DFT results

AlSnN2H (space group P-6m2), neutral Al-on-Sn antisite, 30-atom cell, from the pure elements by PET-OMat-S (machine-learned potential) → defect formation energy -0.97 eV
wurtzite magnesium selenide (11-20), 10.5 Å film by DFT (r2SCAN) → ionization energy 6.53 eV
lithium borocarbide (LiBC) (space group P63/mmc, No. 194), (11-20) face, 8.2 Å film by DFT-PBEsol → computed minimum vertical band gap 1.190 eV
Sn2NBr (space group Pmn21, No. 31), 2D slab, 1 layer by PBE+D3(BJ) → cleavage energy E_cl 0.29 J/m2
La3YO6 (space group P3m1, No. 156), neutral vacancy on the O sublattice (site 2 of 6), 30-atom cell, from the pure elements by MACE-MPA-0 (machine-learned potential) → defect formation energy 5.73 eV
NaLaZn4P4 (space group P2/m, No. 10) by DFT-PBEsol → mean Zn–neighbor distance (4 nearest neighbors) 2.437 Å
YCI (space group C2/m, No. 12), 2D slab, 2 layers by DFT-PBE → D(E) averaged from about 0.2 eV below to about 0.2 eV above E_F 0.284 states/eV per atom
WSSe (space group P3m1, No. 156), 2D slab, 2 layers by vdW-DF-cx (remark: doubtful) → conduction band minimum below the vacuum level 4.58 eV
Ag3In2BiO6 (010) (space group C2/m, No. 12), 5.1 Å film by PBEsol+D3(BJ) → computed minimum vertical band gap 1.160 eV
Hf2Zr4CN5 (space group P3m1, No. 156), neutral vacancy on the N sublattice (site 5 of 5), 36-atom cell by DFT-PBE → D(E) averaged from about 0.4 eV below to about 0.4 eV above E_F 0.277 states/eV per atom
magnesium tantalate (MgTa2O6) (space group P42/mnm, No. 136), (001) face, 9.2 Å film by DFT-PBEsol → specific surface energy 2.13 J/m2
C14 ZrMn2 (10-10), 12.6 Å film by DFT-PBEsol → nearest-neighbor distance averaged over all atoms 2.542 Å, distance between the top and bottom atomic planes of the slab 11.42 Å, closest atom–atom distance 2.347 Å